First-principles data

compound & system & theory & remark & result \\
\hline
hexagonal gallium nitride & Ga-site In paired with Ga-site Fe (In$_{Ga}$–Fe$_{Ga}$), net spin 5 μB at charge 0 and 4 μB at charge -1, in a metastable form at charge -1 & HISS & such values missed their lab check & vertical emission energy for radiative electron capture at charge state 0 0.66 eV; vertical photoionization energy for electron emission from charge state -1 1.89 eV; vertical optical emission energy, defect to valence band, charge -1 before capture 2.17 eV; vertical absorption energy for exciting a valence band electron to the defect at charge 0 3.40 eV \\
gas-phase ligand-exchange reaction Mo(N(CH$_{3}$)$_{2}$)4 + AlH$_{3}$ → MoH(N(CH$_{3}$)$_{2}$)3 + AlH$_{2}$(N(CH$_{3}$)$_{2}$) & - & ωB97M-V//ωB97X-D3(BJ) & not checked against measurements & relative enthalpy ΔH of the singlet TS in step 2 of 2 at 298 K (separated reactants as zero) -117.2 kJ/mol \\
the gas-phase protolysis Ru(CH3)Cp(CO)2 + HI → Ru(CH3)I(CO)2 + CpH & - & r2SCAN-D4//ωB97X-D3(BJ) & the same calculation in ωB97M-V missed its lab check on transition metals' reaction enthalpies & H(products) − H(reactants) at 298 K 85.8 kJ/mol \\
hydroxylated (101) face of α-cristobalite (SiO$_{2}$) bearing 4.9 Q³ silanols per nm² & etch step (*O)3Si(NH2) + HF(g) + H2O(g) → (*O)2SiF(NH2) + *OH + H2O(g) (HF breaking the Si-O back bond, with H2O as the proton's relay), 1.63 nm² cell & rev-vdW-DF2//r2SCAN+rVV10 & not checked against measurements; a proton is already shared or passed in the adsorbed state; other bonds change too & total adsorption energy of the two co-adsorbed reactants (negative for exothermic adsorption) -1.53 eV \\